| compound | symmetry | case | method | remark | result |
|---|---|---|---|---|---|
| amorphous In-Ga-Zn oxide (In:Ga:Zn = 1:1:2) | - | O atom (bonded to 1 In and 2 Ga; 2.73 Å from the defect) at an O vacancy holding one H (charge +1; as H on metal; the missing O was bonded to 2 Ga and 1 Zn; nearest metals Ga at 1.7 Å, Ga at 1.9 Å, Zn at 2.0 Å, In at 3.2 Å and Zn at 3.4 Å) | r2SCAN meta-GGA | not checked against measurements; a learned potential made the glass; without the cell's charged background, about 0.2 eV higher per unit of positive charge; with the core hole its sign may differ | ΔE$_B$(O 1s, initial state) with respect to the pristine-film O average 0.29 eV; initial-state O 1s core-level shift (CLS) from the same atom's binding energy in the pristine structure 0.38 eV |
| hydroxylated (101) face of α-cristobalite SiO$_2$ with 4.9 OH nm⁻² present as single silanols | - | band of the Si-O stretch of OH bonded to Hf and Si (mixed with the motion of the slab's own bonds; one mode per cell) at the reacting site before the step Hf-O-H* + ZrCl4 → Hf-O-ZrCl3* + HCl (earlier: HfCl4 binds at O-H and loses Cl as HCl, then H2O replaces the grafted group's Cl with OH, releasing HCl (three times)), cell area 1.6 nm² | rev-vdW-DF2 | - | ⟨d⟩ of the stretching bonds 1.682 angstrom |
| amorphous SiO$_2$ with one added Bi atom | - | charge state +2, averaged over the lowest-energy site in each cell | r2SCAN meta-GGA | a learned potential made the glass | Bader effective charge of Bi, positive for electron loss 1.52 e; total spin moment of the cell 1 Bohr magnetons |
| TaN | P$\bar{6}$m2, hexagonal | structure type WC, tensile axis ∥ [2$\bar{1}$$\bar{1}$0], other σ$_{ij}$ = 0 | r2SCAN meta-GGA | - | volume change at 15% tensile strain 8.8 %; volume change at 17.5% tensile strain 10.2 %; volume change at 20% tensile strain 11.5 %; volume change at 22.5% tensile strain 12.5 %; volume change at 25% tensile strain 13.1 %; volume change at 27.5% tensile strain 13.8 % |
| amorphous-phase InGaZnO$_4$ | - | O atom (neighbours Ga at 1.88 Å (which has 4 O), Zn at 2.04 Å (4 O), Zn at 2.04 Å (5 O), In at 2.14 Å (5 O)), defect-free, melt-quenched sample 6 | LAK ΔSCF on r2SCAN geometries | not checked against measurements; a learned potential made the glass | ΔBE(O 1s) relative to the O mean in the defect-free film 0.69 eV |
| Al(C$_2$H$_5$)$_3$* dissociation to Al(C$_2$H$_5$)$_2$* and C$_2$H$_5$* on Al-precovered, Al-terminated RuAl(100) (14.9 added atoms/nm²) | - | surface cell area 1.07 nm² | optB88-vdW//rev-vdW-DF2 | the same calculation in rev-vdW-DF2 missed its lab check on clean surfaces' barriers; an adsorbed state may be short-lived; the layer is metastable; no saddle, as the path falls straight to the products; the top lies below the separated reactants or products | proposed-path barrier height above the adsorbed initial state -0.04 eV |
| fluorinated α-Al2O3(0001), with 15.3 bridging F per nm² | - | etch step *AlF3 + *O + HF(g) + HF(g) → *AlF3-F + *O-H + HF(g) (HF splitting its H-F bond over AlF3 and O, with a second HF as the proton's relay), 1.37 nm² surface cell | r2SCAN+rVV10 | not checked against measurements | co-adsorption energy of both molecules before reaction (negative if bound) -0.58 eV |
| N$_2$O/a-Si$_3$N$_4$ (4.3 NH$_2$ nm⁻², 4.3 NH nm⁻²) | - | coverage 0.86 × 10¹⁴ cm⁻², molecular state | r2SCAN+rVV10 | one small patch, and a learned potential made the glass; the surface is metastable, as it has a lower form | deformation energy of the substrate 0.02 eV; adsorbate contribution to the deformation energy 0.00 eV; interaction energy of the deformed adsorbate and surface -0.41 eV; dispersion component of the adsorption energy from the nonlocal correlation functional -0.18 eV; ΔE$_{ZPE}$ on adsorption 0.02 eV; highest normal-mode wavenumber of the adsorbate in the harmonic approximation 2351 cm⁻¹ |